DD-PBE0 on HSE06 geometries gives Feᵢ in sapphire (Al₂O₃) (charge +1, spin 3/2, about Ci symmetry, nucleus: Al with 6 O at 1.84 to 1.97 Å, 3.68 Å from the atom with the most spin, mean of 2 alike) (remark: the sign means little, as η is near 1) an e²qQ/h of ²⁷Al of -2.39 MHz.